Boltzmann equation in PET-MAD, on a structure that the potential relaxed and DFT didn't gives AgRhC2O6 in R-3 (temperature: 300) a share of the lattice thermal conductivity that is tunnelling between modes at 300 K by the Boltzmann equation in a learned potential of 6 %, a share of the heat-carrying phonons' scattering that is by four-phonon collisions at 300 K by the Boltzmann equation in a learned potential of 15 % and a free path beyond which half of the heat is carried at 300 K by the Boltzmann equation in a learned potential of 12.5 nm. Boltzmann equation in PET-MAD, on a structure that the potential relaxed and DFT didn't predicts that RbSbO3 in Fd-3m (temperature: 300) has a share of the lattice thermal conductivity that is tunnelling between modes at 300 K by the Boltzmann equation in a learned potential of 20 %, a share of the heat-carrying phonons' scattering that is by four-phonon collisions at 300 K by the Boltzmann equation in a learned potential of 11 % and a free path beyond which half of the heat is carried at 300 K by the Boltzmann equation in a learned potential of 4.3 nm. Boltzmann equation in PET-OMat, on a structure that the potential relaxed and DFT didn't gives AgIn5Te8 in P-42m (temperature: 300) a share of the lattice thermal conductivity that is tunnelling between modes at 300 K by the Boltzmann equation in a learned potential of 6 %, a share of the heat-carrying phonons' scattering that is by four-phonon collisions at 300 K by the Boltzmann equation in a learned potential of 19 % and a free path beyond which half of the heat is carried at 300 K by the Boltzmann equation in a learned potential of 44.6 nm. Boltzmann equation in PET-MAD, on a structure that the potential relaxed and DFT didn't predicts that rocksaline MgWN2 (temperature: 300) has a share of the lattice thermal conductivity that is tunnelling between modes at 300 K by the Boltzmann equation in a learned potential of 0.0 %, a share of the heat-carrying phonons' scattering that is by four-phonon collisions at 300 K by the Boltzmann equation in a learned potential of 5 % and a free path beyond which half of the heat is carried at 300 K by the Boltzmann equation in a learned potential of 100.3 nm. Boltzmann equation in PET-MAD, on a structure that the potential relaxed and DFT didn't gives SrRh2O4 in P2_1/m (temperature: 300) a share of the lattice thermal conductivity that is tunnelling between modes at 300 K by the Boltzmann equation in a learned potential of 2 %, a share of the heat-carrying phonons' scattering that is by four-phonon collisions at 300 K by the Boltzmann equation in a learned potential of 4 % and a free path beyond which half of the heat is carried at 300 K by the Boltzmann equation in a learned potential of 34.4 nm. Boltzmann equation in PET-MAD, on a structure that the potential relaxed and DFT didn't gives TlLaTe4 in P4/n (temperature: 300) a share of the lattice thermal conductivity that is tunnelling between modes at 300 K by the Boltzmann equation in a learned potential of 14 %, a share of the heat-carrying phonons' scattering that is by four-phonon collisions at 300 K by the Boltzmann equation in a learned potential of 15 % and a free path beyond which half of the heat is carried at 300 K by the Boltzmann equation in a learned potential of 8.9 nm. Boltzmann equation in PET-MAD, on a structure that the potential relaxed and DFT didn't gives Rb2Al2B2O7 in P321 (temperature: 300) a share of the lattice thermal conductivity that is tunnelling between modes at 300 K by the Boltzmann equation in a learned potential of 55 %, a share of the heat-carrying phonons' scattering that is by four-phonon collisions at 300 K by the Boltzmann equation in a learned potential of 20 % and a free path beyond which half of the heat is carried at 300 K by the Boltzmann equation in a learned potential of 1.4 nm. Boltzmann equation in PET-MAD, on a structure that the potential relaxed and DFT didn't predicts that NaCdSb in P63mc (temperature: 300) has a share of the lattice thermal conductivity that is tunnelling between modes at 300 K by the Boltzmann equation in a learned potential of 7 %, a share of the heat-carrying phonons' scattering that is by four-phonon collisions at 300 K by the Boltzmann equation in a learned potential of 9 % and a free path beyond which half of the heat is carried at 300 K by the Boltzmann equation in a learned potential of 17.1 nm. Boltzmann equation in PET-OMat, on a structure that the potential relaxed and DFT didn't predicts that CeThN2Te in P4/nmm (temperature: 300) has a share of the lattice thermal conductivity that is tunnelling between modes at 300 K by the Boltzmann equation in a learned potential of 1 %, a share of the heat-carrying phonons' scattering that is by four-phonon collisions at 300 K by the Boltzmann equation in a learned potential of 10 % and a free path beyond which half of the heat is carried at 300 K by the Boltzmann equation in a learned potential of 19.0 nm. Boltzmann equation in PET-OMAD, on a structure that the potential relaxed and DFT didn't gives BeAuScS3 in P3m1 (temperature: 300) a share of the lattice thermal conductivity that is tunnelling between modes at 300 K by the Boltzmann equation in a learned potential of 3 %, a share of the heat-carrying phonons' scattering that is by four-phonon collisions at 300 K by the Boltzmann equation in a learned potential of 8 % and a free path beyond which half of the heat is carried at 300 K by the Boltzmann equation in a learned potential of 14.6 nm. Boltzmann equation in PET-MAD, on a structure that the potential relaxed and DFT didn't predicts that CsTaB2O6 in R-3m (temperature: 300) has a share of the lattice thermal conductivity that is tunnelling between modes at 300 K by the Boltzmann equation in a learned potential of 18 %, a share of the heat-carrying phonons' scattering that is by four-phonon collisions at 300 K by the Boltzmann equation in a learned potential of 25 % and a free path beyond which half of the heat is carried at 300 K by the Boltzmann equation in a learned potential of 2.6 nm. Boltzmann equation in PET-MAD, on a structure that the potential relaxed and DFT didn't gives RbAlSe2 in I-42d (temperature: 300) a share of the lattice thermal conductivity that is tunnelling between modes at 300 K by the Boltzmann equation in a learned potential of 20 %, a share of the heat-carrying phonons' scattering that is by four-phonon collisions at 300 K by the Boltzmann equation in a learned potential of 16 % and a free path beyond which half of the heat is carried at 300 K by the Boltzmann equation in a learned potential of 2.6 nm. Boltzmann equation in PET-OMAD, on a structure that the potential relaxed and DFT didn't gives CsNbMoN4 in P31c (temperature: 300) a share of the lattice thermal conductivity that is tunnelling between modes at 300 K by the Boltzmann equation in a learned potential of 20 %, a share of the heat-carrying phonons' scattering that is by four-phonon collisions at 300 K by the Boltzmann equation in a learned potential of 21 % and a free path beyond which half of the heat is carried at 300 K by the Boltzmann equation in a learned potential of 2.8 nm. Boltzmann equation in PET-MAD, on a structure that the potential relaxed and DFT didn't predicts that KBa4Bi3 in P6_322 (temperature: 300) has a share of the lattice thermal conductivity that is tunnelling between modes at 300 K by the Boltzmann equation in a learned potential of 19 %, a share of the heat-carrying phonons' scattering that is by four-phonon collisions at 300 K by the Boltzmann equation in a learned potential of 11 % and a free path beyond which half of the heat is carried at 300 K by the Boltzmann equation in a learned potential of 23.5 nm. Boltzmann equation in PET-MAD, on a structure that the potential relaxed and DFT didn't gives Pb2MgWO6 in Pmn2_1 (temperature: 300) a share of the lattice thermal conductivity that is tunnelling between modes at 300 K by the Boltzmann equation in a learned potential of 36 %, a share of the heat-carrying phonons' scattering that is by four-phonon collisions at 300 K by the Boltzmann equation in a learned potential of 12 % and a free path beyond which half of the heat is carried at 300 K by the Boltzmann equation in a learned potential of 3.2 nm. Boltzmann equation in PET-MAD, on a structure that the potential relaxed and DFT didn't predicts that CsZnSb in P2_1/c (temperature: 300) has a share of the lattice thermal conductivity that is tunnelling between modes at 300 K by the Boltzmann equation in a learned potential of 9 %, a share of the heat-carrying phonons' scattering that is by four-phonon collisions at 300 K by the Boltzmann equation in a learned potential of 13 % and a free path beyond which half of the heat is carried at 300 K by the Boltzmann equation in a learned potential of 19.9 nm.